1. W at the (10-13)[1-210] symmetric tilt grain boundary in hcp Ru, one solute atom per 0.67 nm²: r2SCAN meta-GGA (remark: not checked against measurements; the host has moments that may be an artifact) FS segregation energy with the solute staying at the site exposed by cleavage, substitutional site in bulk Ru as zero (negative = bound) 0.29 eV